DFT results

Q: What does LAK on r2SCAN geometries give for a Zn atom (bonded to 4 O; to 3 O without the defect; 3.12 Å from the defect) at interstitial H (charge -1; as a hydroxyl; nearest metals Ga at 2.4 Å, In at 2.5 Å, In at 2.7 Å, In at 2.9 Å and In at 3.1 Å) in amorphous InGaZnO4 (remark: such values missed their lab check; a learned potential made the glass; metals trap two of the electrons, and in HSE06 such forms are almost never as stable as charge +1; includes a lasting rearrangement of the glass)?
A: The ⁶⁷Zn C_Q is 19.4 MHz.

Q: What does LAK on r2SCAN geometries give for a Zn atom (bonded to 5 O at 1.99 to 2.25 Å) in amorphous InGaZnO_x (In/Ga/Zn molar ratio 5/1/6) (quenched structure 4, no defects) (remark: such values missed their lab check; a learned potential made the glass)?
A: The ⁶⁷Zn C_Q is -15.7 MHz.

Q: What does LAK on r2SCAN geometries give for a Zn atom (bonded to 4 O at 1.93 to 2.02 Å) in amorphous InGaZnO_x (In/Ga/Zn molar ratio 1/1/4) (quenched structure 1, no defects) (remark: such values missed their lab check; a learned potential made the glass)?
A: The ⁶⁷Zn C_Q is 21.7 MHz.

Task: estimate the HSE06 on r2SCAN geometries result for a Zn atom (neighbours O at 1.93, 1.95 and 2.07 Å; H at 1.77 Å; nearest metal Zn at 2.96 Å; 1.77 Å from the defect) at an O vacancy holding one H (charge +1; as H on metal; the missing O was bonded to 3 In and 1 Zn; nearest metals Zn at 2.0 Å, In at 2.1 Å, In at 2.2 Å, In at 2.7 Å and Zn at 2.8 Å) in a-InZnO (In:Zn = 1:3) (remark: such values missed their lab check; a learned potential made the glass).
Answer: ⁶⁷Zn C_Q 24.9 MHz and EFG tensor asymmetry 0.69

Task: estimate the r²SCAN result for a Zn atom (neighbours O at 1.91, 1.91 and 1.95 Å; nearest metal Zn at 2.82 Å; 2.28 Å from the defect) at an O vacancy (charge +2; the missing O was bonded to 1 Ga and 2 Zn; nearest metals Zn at 2.3 Å, Zn at 2.6 Å, Zn at 2.7 Å, Zn at 2.7 Å and Ga at 3.1 Å) in amorphous Ga-Zn oxide (Ga:Zn = 1:5) (remark: such values missed their lab check; a learned potential made the glass; includes a lasting rearrangement of the glass).
Answer: ⁶⁷Zn C_Q 49.9 MHz and EFG tensor asymmetry 0.14

Q: What does r²SCAN give for a Zn atom (bonded to 4 O; 2.85 Å from the defect) at interstitial H (charge +1; as a hydroxyl; nearest metals Zn at 2.4 Å, Ga at 2.5 Å, Zn at 2.6 Å, Zn at 2.8 Å and Zn at 2.9 Å) in amorphous In-Ga-Zn oxide (In:Ga:Zn = 1:3:6) (remark: such values missed their lab check; a learned potential made the glass)?
A: The ⁶⁷Zn C_Q is 29.8 MHz and the EFG tensor asymmetry is 0.37.

Q: What does r²SCAN give for a Zn atom (bonded to 4 O; 3.41 Å from the defect) at an O vacancy (charge +2; the missing O was bonded to 4 In; nearest metals In at 2.1 Å, In at 2.4 Å, In at 2.6 Å, In at 2.6 Å and Zn at 3.4 Å) in amorphous InGaZnO_x (In/Ga/Zn molar ratio 10/1/1) (remark: such values missed their lab check; a learned potential made the glass; the sign means little, as η is near 1)?
A: The ⁶⁷Zn C_Q is -25.2 MHz and the EFG tensor asymmetry is 0.94.

Q: What does r²SCAN give for a Zn atom (bonded to 4 O at 1.97 to 2.05 Å) in amorphous In-Ga-Zn oxide (In:Ga:Zn = 3:1:1) (defect-free, quenched sample 3) (remark: such values missed their lab check; a learned potential made the glass)?
A: The ⁶⁷Zn C_Q is -9.8 MHz and the EFG tensor asymmetry is 0.78.

Task: estimate the HSE06 on r2SCAN geometries result for a Zn atom (bonded to 4 O; 3.65 Å from the defect) at an O vacancy holding one H (charge +1; as H on metal; the missing O was bonded to 2 In, 1 Ga and 1 Zn; nearest metals In at 2.1 Å, In at 2.3 Å, Ga at 2.3 Å, Zn at 3.0 Å and Zn at 3.4 Å) in amorphous InGaZnO_x (In/Ga/Zn molar ratio 2/1/3) (remark: such values missed their lab check; a learned potential made the glass).
Answer: ⁶⁷Zn C_Q -33.9 MHz

Task: estimate the LAK on r2SCAN geometries result for a Zn atom (bonded to 5 O at 2.01 to 2.25 Å) in amorphous InGaZnO_x (In/Ga/Zn molar ratio 5/1/3) (quenched structure 3, no defects) (remark: such values missed their lab check; a learned potential made the glass).
Answer: ⁶⁷Zn C_Q -10.6 MHz